Computed values

Within DD-r²SCAN, Ni replacing Hf (Ni_Hf) in monoclinic HfO₂ [P2₁/c] (net spin 1 μB at charge -1 and 2 μB at charge -2) (remark: the spin is unsure; such values missed their lab check) is found to have an emission FWHM at 0 K for electron capture in charge state -1 of 0.62 eV.